Task: estimate the r²SCAN+D3(BJ)-ATM result for As2Ga2In5P5 (R3m, no. 160) (+0.75% isotropic strain within the (0001) plane).
Answer: calculated energy band gap 0.54 eV

Task: estimate the HSE06 result for BrCaCsI3Rb (Imm2, no. 44).
Answer: E_form -1.88 eV per atom